{"compound": "CaSrGe2", "space_group": "Amm2", "method": "DFT (LDA)", "calculated band gap Eg [eV]": 0.0}
{"compound": "Cu3Ag5", "space_group": "P4/mmm", "system": "+1.5% strain along [110], no Poisson relaxation", "method": "PET-OMat-S (machine-learned potential)", "frequency of the lowest Γ-point optical mode (negative values denote imaginary frequencies) [1/cm]": 43.15}
{"compound": "RuLiF6", "space_group": "P312", "method": "DFT-r2SCAN", "frequency of the lowest Γ-point optical mode (negative values denote imaginary frequencies) [1/cm]": 127.1}
{"compound": "CaGa2SiP3N", "space_group": "Cm", "method": "OFR2", "hole effective mass (harmonic mean over directions) [mₑ]": 0.601}
{"compound": "Al7Cu", "space_group": "Pmmm", "system": "using the AgAl7 cell parameters", "method": "DFT-r2SCAN", "electron-phonon coupling parameter": 0.522, "average distance an electron travels between collisions at 300 K [nm]": 13.50}
{"compound": "Ir2PtAl4", "space_group": "R-3m", "method": "PET-OMAD-S (machine-learned potential)", "remark": "without LO-TO splitting", "top zone-centre optical mode [1/cm]": 364}
{"compound": "Zn3Cd2Se5", "space_group": "R3m", "system": "using the Mg2Zn3Se5 cell parameters", "method": "DFT-HSE06", "calculated min. direct gap [eV]": 1.878}
{"compound": "TaFeBa2O6", "space_group": "Fm-3m", "method": "DFT-PBEsol", "remark": "not the ground state; without LO-TO splitting", "top zone-centre optical mode [1/cm]": 777}
{"compound": "NbW3", "space_group": "P4/mmm", "method": "DFT-PBEsol", "volumetric mass density [g/cm^3]": 16.65, "average nearest-neighbour interatomic distance [Å]": 2.753, "length of lattice vector a [Å]": 4.495, "cell length c [Å]": 3.179, "⟨d⟩ from the W site to its 8 NNs [Å]": 2.753}
{"compound": "Ga2InRuMg2", "space_group": "C2/m", "method": "DFT-r2SCAN", "E_form [eV per atom]": -0.2}
{"compound": "Ga5PAsSb3", "space_group": "R3m", "system": "[11-20] axis strained uniaxially by +1.5%", "method": "DFT-r2SCAN", "V/N [Å3/atom]": 26}
{"compound": "SnNb2S3Se3", "space_group": "P3m1", "method": "HSE06+D3(BJ)", "density of states within about 0.2 eV of the Fermi energy [states/eV per atom]": 0.361}
{"compound": "ZrW2O8", "space_group": "C2/m", "method": "rVV10", "E_form [eV per atom]": -2.6}
{"compound": "YZrIn2", "space_group": "Fm-3m", "method": "HISS", "calculated band gap Eg [eV]": 0.0}
{"compound": "Zr2TaCN2", "space_group": "Imm2", "method": "PET-OMAD-S (machine-learned potential)", "remark": "without LO-TO splitting", "top zone-centre optical mode [1/cm]": 629}
{"compound": "ZnSbInS4", "space_group": "Imma", "method": "PET-MAD-S 1.6+D3(BJ) (machine-learned potential)", "V/N [Å3/atom]": 22}